crystal; symmetry; case; theory; result
(1 1 0) Mn3GaN surface; Pm-3m, #221; outermost layer half a plane of Mn, subsurface MnGaN; DFT (r2SCAN); outer atoms move out from slab middle (Mn) -0.20 Å
(0001) ScAuAl4Ge2 surface; R-3m, #166; outermost layer half a plane of Sc, subsurface Ge; DFT (r2SCAN); outer atoms move out from slab middle (Sc) -0.43 Å
(1 1 0) Pd5Ge surface; C2/m, #12; outermost layer Pd, subsurface Pd and Pd; DFT (r2SCAN); outer atoms move out from slab middle (Pd) -0.20 Å
(1 0 0) La2ZrS5 surface; Pnma, #62; outermost layer S, subsurface S and 2 La; DFT (r2SCAN); outer atoms move out from slab middle (S) 0.06 Å
(1 0 0) Ba3Er2Cu2PtO10 surface; C2/m, #12; outermost layer ErO2, subsurface O; DFT (r2SCAN); "outer atoms move out from slab middle (O) -0.15 Å; outer atoms move out from slab middle (Er) -0.35 Å"
(1 0 -1) BaV4O9 surface; P2/c, #13; outermost layer O, subsurface O; r2SCAN+U; outer atoms move out from slab middle (O) -0.05 Å
(1 0 0) Ba2Sr2Bi2O surface; I4/mmm, #139; outermost layer Ba2Sr2Bi2O, subsurface Ba2Sr2Bi2O; r2SCAN+rVV10; "outer atoms move out from slab middle (O) -0.12 Å; outer atoms move out from slab middle (Bi) -0.07 Å; outer atoms move out from slab middle (Ba) -0.15 Å"
(10-10) NiTa3S6 surface; P6322, #182; outermost layer NiTa2S4, subsurface Ta2S4; DFT (r2SCAN); "outer atoms move out from slab middle (S) 0.10 Å; outer atoms move out from slab middle (Ni) -0.46 Å; outer atoms move out from slab middle (Ta) -0.31 Å"
NbCoAs; Pnma; (210) surface, ending in As over Nb; DFT (r2SCAN); outer atoms move out from slab middle (As) 0.10 Å
(2 1 0) B1 NaBr surface; -; outermost layer half a plane of NaBr, subsurface NaBr; r2SCAN+rVV10; "outer atoms move out from slab middle (Na) -0.13 Å; outer atoms move out from slab middle (Br) 0.07 Å"
(0 1 0) Sc3Se surface; Cmcm, #63; outermost layer Se, subsurface 2 Sc; DFT (r2SCAN); outer atoms move out from slab middle (Se) -0.25 Å
BaAl2Si2; I4/mmm; (001) surface, ending in half a plane of Ba over Si; DFT (r2SCAN); outer atoms move out from slab middle (Ba) -0.47 Å
(0 0 1) V8O15 surface; P-1, #2; outermost layer O, subsurface V2O, O, O and O; DFT (r2SCAN); outer atoms move out from slab middle (O) 0.18 Å
(0 0 1) LaPdAs2 surface; Cmcm, #63; outermost layer LaPdAs2, subsurface LaPdAs2; DFT (r2SCAN); "outer atoms move out from slab middle (La) -0.33 Å; outer atoms move out from slab middle (Pd) -0.12 Å"
(1 1 0) AlVO4 surface; C2221, #20; outermost layer O, subsurface AlVO2; DFT (r2SCAN); outer atoms move out from slab middle (O) -0.08 Å
(1 0 0) Sc3Si surface; P42/n, #86; outermost layer Sc, subsurface Si; DFT (r2SCAN); outer atoms move out from slab middle (Sc) -0.10 Å
(21-30) Al5C3N surface; P63mc, #186; outermost layer Al3CN, subsurface Al4C4; DFT (r2SCAN); "outer atoms move out from slab middle (C) 0.19 Å; outer atoms move out from slab middle (N) -0.35 Å"
(0 1 0) CaNiIn4 surface; Cmcm, #63; outermost layer half a plane of In, subsurface In; DFT (r2SCAN); outer atoms move out from slab middle (In) -0.19 Å
(1 0 0) ErTiGe surface; P4/nmm, #129; outermost layer ErTiGe, subsurface ErTiGe; DFT (r2SCAN); "outer atoms move out from slab middle (Er) -0.03 Å; outer atoms move out from slab middle (Ti) -0.10 Å; outer atoms move out from slab middle (Ge) -0.12 Å"
W7Mo; Im-3m; (100) surface, ending in half a plane of W over W3Mo; DFT (r2SCAN); outer atoms move out from slab middle (W) -0.27 Å
(1 1 0) LiIO3 surface; Pna21, #33; outermost layer LiO, subsurface Li; DFT (r2SCAN); "outer atoms move out from slab middle (Li) -0.41 Å; outer atoms move out from slab middle (O) 0.17 Å"
(1 0 1) UNi2B2C surface; I4/mmm, #139; outermost layer half a plane of U, subsurface Ni; DFT (r2SCAN); outer atoms move out from slab middle (U) -0.16 Å
(0001) LaYNi2P2 surface; P-3m1, #164; outermost layer half a plane of La, subsurface NiP; DFT (r2SCAN); outer atoms move out from slab middle (La) -0.36 Å
(1 0 0) Ca3Zn surface; Cmcm, #63; outermost layer Ca3Zn, subsurface Ca3Zn; DFT (r2SCAN); "outer atoms move out from slab middle (Ca) -0.04 Å; outer atoms move out from slab middle (Zn) -0.21 Å"